DFT results

Calculations on MgPt2Ni (Cmmm, No. 65) (+2.25% [010]/[100] shear strain) with AM05 yield a magnetic moment per atom of 0.00 Bohr magnetons per atom.
Calculations on Co2GaGe (Fm-3m, No. 225) with rev-vdW-DF2 yield a magnetic moment per atom of 0.31 Bohr magnetons per atom.
With r²SCAN+rVV10, we obtain for Co2MnNiB2 (Fmm2, No. 42) a magnetic moment per atom of 1.08 Bohr magnetons per atom.
Calculations on Sc2MnIr2Sn (P-3m1) with r²SCAN+rVV10 yield a magnetic moment per atom of 0.70 Bohr magnetons per atom.